Calculations on Co(SCN)2 (cobalt thiocyanate) [C2/m] with Meep, on r2SCAN with the gap of HSE06 yield a wire grid polarizer contrast ratio at 248 nm of 9.6 dB and a wire-grid transmission for the passed polarisation at 248 nm of 70 %.